Simulation summary

## free pair of neutral rhodium and mercury atoms, pair energy minus the sum of the isolated-atom energies, lowest state found
scalar-relativistic ωB97M-V results
remark: not checked against measurements
interaction energy at a separation of 2.6 Å: -0.759 eV

## amorphous SiO2 film surface with an areal OH density of 4.1/nm², reaction Mo(CO)6 → Mo(CO)5* + CO at a full inhibitor layer of CF3COOH (bound by CF3COOH + OH* → C2O2F3* + H2O; 3.4 per nm²), less one molecule per cell,, cell footprint 1.45 nm², gas pressure set to 10 Pa
transition-state theory on ωB97M-V//r2SCAN+rVV10 results
remark: not checked against measurements; one patch of a glass that a learned potential made; the slab has a lower form; with estimated vibrations
log10(net TOF / s⁻¹) at 150 °C, without competing reactions: -8.7
log10(net TOF / s⁻¹) at 250 °C, without competing reactions: -7.1
log10(net TOF / s⁻¹) at 350 °C, without competing reactions: -6.0

## wet-etch step in which aqueous NH2O⁻ breaks the Si-O bond of the SiO2 cluster model Si(OH)2F-OSiH3, 1 M etchant, 3 more waters treated explicitly, associative channel
DLPNO-CCSD(T)/CBS//B3LYP-D4 plus ωB97M-V/SMD solvation results
remark: this method missed its lab check; the change with temperature is unreliable
base-10 logarithm of the per-bond Eyring rate in s⁻¹ at 80 °C and an etchant concentration of 1 mol L⁻¹: 2.7

## aluminum nitride, interstitial Al, most stable geometry for each charge state
r²SCAN results
remark: not checked against measurements
relaxation volume ΔV_rel of the +1 charge state, Fermi energy at the valence band edge: 18.0 Å3
Ω_rel for q = +1 with EF at the conduction-band minimum: 24.8 Å3
∂E^f/∂ε_biax, (001) plane, tensile ε > 0, q = +1, EF = VBM: -1 meV/%
dE_f/dε for uniaxial stress ∥ [100] (ε > 0 in tension, q = +1, EF = E_VBM, min. over orientations): -47 meV/%
max. dE_f/dε over orientations (uniaxial stress ∥ [100], tensile ε > 0, q = +1, EF = E_VBM): 23 meV/%

## Zr2Si in I4/mcm, r2SCAN structure
LAK results
average carrier speed at the Fermi level: 5.08 ×10⁵ m/s

## Al adatom on Al/Lu-terminated C15 Al2Lu(110), bulk-terminated, minimum-surface-energy termination
RPBE results
remark: the same calculation in r2SCAN missed its lab check on pure metals' adatoms; this ideal face wouldn't be stable in equilibrium
migration barrier parallel to [-110]: 1.50 eV

## V_O in a-InGaZnO4 (cooling rate 3 K/ps), EF at the CBM, referenced to ½O2
r²SCAN results
remark: a learned potential made the glass; not checked against measurements
σEf at the most stable site, over samples, q = +2: 0.26 eV
σEf at the most stable site, over samples, q = 0: 0.14 eV

## Rh(CH3)F5 adsorbed on Rh(111)
optB88-vdW//rev-vdW-DF2 results
remark: the same calculation in rev-vdW-DF2 missed its lab check; some starts fell apart, so it may be short-lived
reaction energy to form it from solid rhodium and gaseous CH4, HF and H2: 2.26 eV

## Ir self-diffusion along the Σ5 (001) twist grain boundary in fcc Ir
GGA-PBEsol results
remark: the same calculation in r2SCAN missed its lab check; may depend on the cell's width
E_f(Ir_i): 2.73 eV

## w-Al0.67Sc0.33N with Mg at 12.5% of the metal sites and charge-balancing vacancies at 4.17% of the N sites, stress-free, Al26Sc16Mg6N46 SQS supercell, one configuration, monodomain
HSE results
remark: not checked against measurements
elastic constant C11: 263 GPa
elastic constant C12: 132 GPa
elastic constant C13: 117 GPa
elastic constant C33: 156 GPa
elastic constant C44: 97 GPa

## organosilicate glass (SiCOH) with two methyl groups to three Si (modelled as Si27C18O45H54), one HCl molecule, at one cell's lowest site, centred 3.13 Å from the nearest atom of the undisturbed glass, closest contact H to O 1.93 Å, at rest
r2SCAN+rVV10 results
remark: the glass is a bond-switching model
net molecular charge (Bader): -0.01 e
internuclear distance of the molecule's bond: 1.295 angstrom
displacement of the most displaced atom of the amorphous host: 0.16 angstrom
energy cost of deforming the glass: 0.03 eV

## adsorbed CH4 on the Al-terminated γ-TiAl(110) surface
r2SCAN+rVV10//rev-vdW-DF2 results
remark: the same calculation in rev-vdW-DF2 missed its lab check; the slab's lower magnetic state isn't used
E_ads (negative if bound): -0.11 eV

## the gas-phase dissociation PtOF2 → PtOF + F
CCSD(T)//ωB97X-D3(BJ) results
remark: not checked against measurements; a ground state's spin is unsure
energy required to break the bond at T = 0 K: 2.66 eV

## interstitial Cu in amorphous SrTiO3, charge state q = +2, arithmetic mean over cells
DD-PBE0 on r2SCAN geometries results
remark: not checked against measurements; a learned potential made the glass
energy barrier to migrate 10 Å from the most stable site: 2.22 eV

## amorphous Al2O3 film surface with an areal OH density of 7.2/nm², reaction HfCpCl3 → Hf(C5H5)Cl2* + Cl* (with one of the surface's OH pulled off it and onto the Hf in the product's settled form; HfCpCl3 = trichloro(cyclopentadienyl)hafnium), cell footprint 1.11 nm², gas pressure set to 10 Pa
transition-state theory on r2SCAN+rVV10 results
remark: this method missed its lab check on sticking probabilities; includes a surface proton's move; one patch of a glass that a learned potential made; other bonds change too; the saddle may be that of another motion; the slab has a lower form
log10 of the prefactor of the reaction from the adsorbed state in s⁻¹ at 250 °C: 11.9
log10 k_fwd (k_fwd in s⁻¹, adsorbed reactant) at 250 °C: 3.0

## interstitial O in non-crystalline In2O3, at a site where it rests at charge 0 as a peroxide ion, with O bonded to In at 2.13 Å, and O bonded to In at 2.11 Å, In at 2.17 Å
DD-PBE0 results
remark: a learned potential made the glass; not checked against measurements, and a related check on crystals missed; one site in one model; includes a lasting rearrangement of the glass
trap depth Ec − Et (2-/0): 0.75 eV
trap level Et − Ev (2-/0): 1.92 eV

## gaseous Si(CF3)2, name: bis(trifluoromethyl)silicon
ωB97M-V//ωB97X-D3(BJ) results
E(cation, rearranged minimum) − E(cation, neutral geometry): -2.60 eV
energy of the relaxed anion relative to the anion at the neutral geometry: -0.31 eV

## Si(100)-(2×1):Cl with one Cl per dimer atom versus amorphous SiO2 with 4.1 OH nm⁻², initial uptake of SnCl4 with no inhibitor, P_prec = 10 Pa
transition-state theory on rev-vdW-DF2//r2SCAN+rVV10 (no better than guessing on published processes) results
remark: this method missed its lab check on sticking probabilities; first steps on ideal surfaces, not a film's selectivity; one patch of a glass that a learned potential made; the limits are for a further step that takes 1 s or no time; the slab has a lower form; this approach missed its lab check on selectivity; uptake on Cl-terminated Si may be too low; uptake on SiO2 may be too low
lower limit of log₁₀[r_uptake(Cl-terminated Si)/r_uptake(SiO2)] at 250 °C: -23.3
lower limit of log₁₀[r_uptake(Cl-terminated Si)/r_uptake(SiO2)] at 400 °C: -20.8
lower limit of log₁₀[r_uptake(Cl-terminated Si)/r_uptake(SiO2)] at 550 °C: -19.2
upper limit of log10 selectivity (ratio of uptake rates) for Cl-terminated Si over SiO2 at 250 °C: -15.7
upper limit of log10 selectivity (ratio of uptake rates) for Cl-terminated Si over SiO2 at 400 °C: -11.9
upper limit of log10 selectivity (ratio of uptake rates) for Cl-terminated Si over SiO2 at 550 °C: -9.6

## Si(111) with a monolayer of H (one on each outermost Si atom), etch step (*Si)SiBr3 + H2O(g) → *SiH + SiBr3(OH)(g) (H2O breaking the last Si-Si back bond), 1.15 nm² surface cell
HSE06-D3(BJ)//r2SCAN+rVV10 results
remark: r2SCAN+rVV10 missed its lab check on barriers
reaction barrier measured from the adsorbed initial state: 1.94 eV
energy of the transition state with respect to the infinitely separated reactants: 1.75 eV
ΔE‡_rev (adsorbed products → TS): 2.35 eV
overall reaction barrier, taken as the greatest climb from any state to a later one on the energy profile including desorption: 1.94 eV

## dissociation of PtCl(CO)2⁺ into PtCl(CO) and CO⁺ in the gas phase
ωB97M-V//ωB97X-D3(BJ) results
remark: not checked against measurements
dissociation energy D_0: 6.58 eV

## SiH2CH3 adsorbed on the Co/Si-terminated CoSi2(110) surface
RPBE//rev-vdW-DF2 results
remark: the same calculation in rev-vdW-DF2 missed its lab check
formation energy taking CH4(g), SiH4(g) and H2(g) as reference states: -0.26 eV

## Si dangling bond with one Ge, one O and one Si neighbour near the interface of HfO2/SiO2 on (001)-oriented Si0.5Ge0.5 strained to Si, 0.7 Å into the Si0.5Ge0.5 from interface 1, the upper (001) face of Si0.5Ge0.5 against SiO2, total charge 0, reaction: Si• + H2O → Si-OH + H
HSE results
remark: one path at one site in one model; the released atom ends up bonded, not free; the products have a lower arrangement; not checked against measurements
EFS relative to neutral DB + H2O(g): -0.25 eV

## electron ionization of gaseous CdI with loss of a neutral iodine atom to leave Cd⁺ + 2e⁻
B2GP-PLYP-D3(BJ)//ωB97X-D3(BJ) results
remark: not checked against measurements
thermodynamic threshold energy at 0 K: 9.83 eV

## Mo in Im-3m, in uniaxial strain normal to (111), lateral lattice held
r²SCAN results
remark: past the first instability in r2SCAN
d(Mo–Mo) (most elongated Mo–Mo bond, tensile strain ε = 15%): 3.139 angstrom
d(Mo–Mo) (most elongated Mo–Mo bond, tensile strain ε = 18%): 3.220 angstrom
d(Mo–Mo) (most elongated Mo–Mo bond, tensile strain ε = 21%): 3.302 angstrom
d(Mo–Mo) (most elongated Mo–Mo bond, tensile strain ε = 24%): 3.384 angstrom
d(Mo–Mo) (most elongated Mo–Mo bond, tensile strain ε = 27%): 3.466 angstrom
d(Mo–Mo) (most elongated Mo–Mo bond, tensile strain ε = 30%): 3.548 angstrom

## beta-gallium oxide in No. 12, C substituting for O, charge +1, spin 1/2, on the O site with 3 Ga at a mean 1.87 Å, about Cs symmetry, nucleus: O with 1 C at 1.45 Å and 2 Ga at 1.99 to 2.00 Å, 1.45 Å from the atom with the most spin
DD-PBE0 on HSE06 geometries results
remark: this charge is never the stable one
¹⁷O A_iso: -6.22 MHz
¹⁷O anisotropic hfi parameter (A∥ − a)/2: -11.8 MHz
electric quadrupole interaction constant eQV_zz/h of O-17: -7.43 MHz
net spin within the atom's Voronoi cell: 0.063 electrons

## gas-phase dissociative electron attachment e⁻ + disilazane → NSi2H6⁻ + H
B2GP-PLYP-D3(BJ)//ωB97X-D3(BJ) results
remark: not checked against measurements
thermodynamic threshold energy at 0 K: 1.68 eV

## free pair of neutral sodium and tungsten atoms, lowest-energy electronic state found
scalar-relativistic r2SCAN results
splitting between the two lowest-energy electron configurations found (R = 0.9 Å): 0.18 eV
splitting between the two lowest-energy electron configurations found (R = 1 Å): 0.17 eV
splitting between the two lowest-energy electron configurations found (R = 1.1 Å): 0.26 eV
splitting between the two lowest-energy electron configurations found (R = 1.2 Å): 0.91 eV
splitting between the two lowest-energy electron configurations found (R = 1.3 Å): 0.46 eV
splitting between the two lowest-energy electron configurations found (R = 1.4 Å): 0.05 eV

## shorted MIM capacitor with a wurtzite Al0.67Sc0.33N(0001) dielectric and Mo(110) electrodes, 6 cation planes thick, ordered alloy with zigzag chains of the rarer cation, bcc Mo strained to fit the film, abrupt single-domain model, at the interface that the polarization points away from
r2SCAN+rVV10 results
remark: not checked against measurements
Sc(film)–Mo(electrode) contacts per unit interface area: 15.7 per nm²
shortest contact distance between film Sc and electrode Mo atoms: 2.74 angstrom
average Sc(film)–Mo(electrode) contact distance: 3.28 angstrom

## aqueous conversion of [RuF(OH)2(H2O)3]⁺ (octahedral, triplet) to [RuF(OH)2(H2O)3]⁺ (octahedral, singlet)
ωB97M-V/SMD//B3LYP-D4 with no outer waters results
remark: not checked against measurements
Gibbs energy change under standard-state conditions at 25 °C: 9.8 kJ/mol

## bare TiN (100) substrate, C atom (in C3H5O2; bonded to 3 H and C) of reacted EtCOOH (split into C3H5O2 (on Ti) and H (on Ti)), surface coverage 0.86 nm⁻²
RPBE ΔSCF on r2SCAN+rVV10 geometries results
remark: its lab check passed, but had no case like this; other products may be lower; the hole is probably overscreened in this small cell; a charge-transfer final state, so the main line may lie higher
C 1s BE (vs. EF, one-point calibration to experiment): 286.06 eV

## loss of one H atom from adsorbed CHCCHCHCCH to the Ru(10-11) surface, leaving CHCCHCHCC* and H*
rev-vdW-DF2 results
remark: not checked against measurements
reaction energy with each species adsorbed separately: -0.30 eV

## perovskite cell of 8 BaTiO3 units with 6 of its titanium atoms replaced by tin, single SQS realization in space group P4mm, no external stress, a ≤ b ≤ c in the pseudocubic frame
GGA-PBEsol results
remark: not checked against measurements
a: 4.078 angstrom
lattice parameter b: 4.078 angstrom
c-axis lattice constant: 4.118 angstrom
formula-unit volume: 68.47 Å3
average M–X–M angle between connected octahedra: 178.2 deg